When a-Sn₁₇.₉Ga₁₄.₆In₄O₆₃.₆ is calculated with r2SCAN with HSE06's shift (remark: a learned potential made the glass), the refractive index at 633 nm is 2.018.
We ran r2SCAN with HSE06's shift on amorphous Ga30In29Sn29Zn12 oxide (remark: a learned potential made the glass) and found that its refractive index at 633 nm is 2.051.
When a-Ga₂₆Sn₁₁.₇O₆₂.₃ is calculated with r2SCAN with HSE06's shift (remark: a learned potential made the glass), the refractive index at 633 nm is 1.960.
We ran r2SCAN with HSE06's shift on a-Si₂₄.₉La₁₀.₂O₆₅ (remark: a learned potential made the glass) and found that its refractive index at 633 nm is 1.666.
We ran r2SCAN with HSE06's shift on a-Si:H (64 at.% Si and 36 at.% H, ρ = 1.860 g/cm³) (remark: a learned potential made the glass; this method failed a lab check: refractive index) and found that its refractive index at 633 nm is 3.197.
When a-In₂₁.₈Sn₁₃.₃Hf₁.₈O₆₃ is calculated with r2SCAN with HSE06's shift (remark: a learned potential made the glass), the refractive index at 633 nm is 2.110.
We ran r2SCAN with HSE06's shift on amorphous Zn60Sn32Al8 oxide (remark: a learned potential made the glass) and found that its refractive index at 633 nm is 2.011.
We ran r2SCAN with HSE06's shift on amorphous In51Sn28Si21 oxide (remark: a learned potential made the glass) and found that its refractive index at 633 nm is 1.933.
We ran r2SCAN with HSE06's shift on amorphous In84Si10Sn6 oxide (remark: a learned potential made the glass) and found that its refractive index at 633 nm is 2.059.
When a-Ga₁₆.₃Sn₁₄Zn₈.₆O₆₁.₁ is calculated with r2SCAN with HSE06's shift (remark: a learned potential made the glass), the refractive index at 633 nm is 2.008.
We ran r2SCAN with HSE06's shift on amorphous Sn59In33Ge8 oxide (remark: a learned potential made the glass) and found that its refractive index at 633 nm is 2.086.
When amorphous Zn43In37Si20 oxide is calculated with r2SCAN with HSE06's shift (remark: a learned potential made the glass), the refractive index at 633 nm is 1.939.
When a-Sn₂₃.₇Hf₉.₇O₆₆.₇ is calculated with r2SCAN with HSE06's shift (remark: a learned potential made the glass), the refractive index at 633 nm is 2.061.
We ran r2SCAN with HSE06's shift on amorphous Sn58Zn30In12 oxide (remark: a learned potential made the glass) and found that its refractive index at 633 nm is 2.087.
When a-In₁₅.₃Sn₁₃.₄Ga₈.₆O₆₂.₇ is calculated with r2SCAN with HSE06's shift (remark: a learned potential made the glass), the refractive index at 633 nm is 2.066.
We ran r2SCAN with HSE06's shift on a-Zn₂₀Sn₁₅.₉Ga₄.₉O₅₉.₂ (remark: a learned potential made the glass) and found that its refractive index at 633 nm is 2.052.
We ran r2SCAN with HSE06's shift on a-BCN:H (41 at.% B, 25 at.% C, 25 at.% N and 9 at.% H, ρ = 2.313 g/cm³) (remark: a learned potential made the glass; this method failed a lab check: refractive index) and found that its refractive index at 633 nm is 2.315.
We ran r2SCAN with HSE06's shift on amorphous In51Sn42Ga7 oxide (remark: a learned potential made the glass) and found that its refractive index at 633 nm is 2.081.
We ran r2SCAN with HSE06's shift on a-SiN:H (43 at.% Si, 31 at.% N and 26 at.% H, ρ = 1.986 g/cm³) (remark: a learned potential made the glass; this method failed a lab check: refractive index) and found that its refractive index at 633 nm is 2.283.
When a-Sn₂₀Zn₂₀O₆₀ is calculated with r2SCAN with HSE06's shift (remark: a learned potential made the glass), the refractive index at 633 nm is 2.072.
When a-In₁₄.₇Ga₁₁.₅Sn₇.₅Zn₆O₆₀.₃ is calculated with r2SCAN with HSE06's shift (remark: a learned potential made the glass), the refractive index at 633 nm is 2.040.
When SnO2-In2O3-MgO glass (22.7 mol% In2O3 and 11 mol% MgO, balance SnO2) is calculated with r2SCAN with HSE06's shift (remark: a learned potential made the glass), the refractive index at 633 nm is 2.087.
When amorphous Sn57Si30Ga8Zn5 oxide is calculated with r2SCAN with HSE06's shift (remark: a learned potential made the glass), the refractive index at 633 nm is 1.850.
We ran r2SCAN with HSE06's shift on a-SiN:H (79 at.% Si, 11 at.% N and 10 at.% H, ρ = 2.283 g/cm³) (remark: a learned potential made the glass; this method failed a lab check: refractive index) and found that its refractive index at 633 nm is 3.702.
We ran r2SCAN with HSE06's shift on a-Sn₂₁.₁Zn₈Hf₅.₁In₂.₂O₆₃.₆ (remark: a learned potential made the glass) and found that its refractive index at 633 nm is 2.059.
We ran r2SCAN with HSE06's shift on amorphous N55Si45 at 2.624 g/cm³ (remark: a learned potential made the glass; this method failed a lab check: refractive index) and found that its refractive index at 633 nm is 2.111.
We ran r2SCAN with HSE06's shift on a-Sn₂₅.₂In₈Ga₁.₇O₆₅ (remark: a learned potential made the glass) and found that its refractive index at 633 nm is 2.090.
When a-Sn₂₁.₁Ga₁₀Zn₅.₉O₆₃ is calculated with r2SCAN with HSE06's shift (remark: a learned potential made the glass), the refractive index at 633 nm is 2.027.
When amorphous In40Mg30Sn30 oxide is calculated with r2SCAN with HSE06's shift (remark: a learned potential made the glass), the refractive index at 633 nm is 2.000.
We ran r2SCAN with HSE06's shift on a-Zn₂₉.₉Ga₁₆.₁O₅₄ (remark: a learned potential made the glass) and found that its refractive index at 633 nm is 1.989.
We ran r2SCAN with HSE06's shift on a-In₁₆.₁Ga₁₄.₄Zn₁₁.₉O₅₇.₆ (remark: a learned potential made the glass) and found that its refractive index at 633 nm is 2.027.
When a-SiC₀.₂₀₅ (ρ = 2.324 g/cm³) is calculated with r2SCAN with HSE06's shift (remark: a learned potential made the glass; this method failed a lab check: refractive index), the refractive index at 633 nm is 3.949.